Simulation summary

GGA-PBEsol predicts that vanadium(II) oxide [#221] (fixed NbO cell) has a magnetic moment of 0.09 μ_B/atom.